Calculated properties

At the DFT (r2SCAN) level, AlGa₂In₃P₆ in P-4m2 shows a heat of formation of -0.5 eV atom⁻¹.
At the DFT-PBEsol level, Cs2MgI4 in I4/mmm shows a heat of formation of -1.5 eV atom⁻¹.
At the hybrid DFT (HSE06) level, Pd₃Ti₃GeSi₂ in P-62m (remark: doubtful: it includes the strain energy of another functional's geometry) shows a heat of formation of -0.9 eV atom⁻¹.
At the DFT-PBEsol level, Ag₂Na₄Rb₂SO₃ in Pm shows a heat of formation of -0.9 eV atom⁻¹.
At the rVV10 level, PbGe₂SeTe₂ in P3m1 shows a heat of formation of -0.3 eV atom⁻¹.
According to DFT (r2SCAN), half-Heusler IrHfSb has a heat of formation of -1.1 eV atom⁻¹.
According to optB86b-vdW, ordered W₂.₅Mo₀.₅Si in P-4m2 (remark: doubtful: it includes the strain energy of another functional's geometry) has a heat of formation of -0.1 eV atom⁻¹.
At the hybrid DFT (HSE06) level, ZnPd₃Al₂ in P4/mmm shows a heat of formation of -0.9 eV atom⁻¹.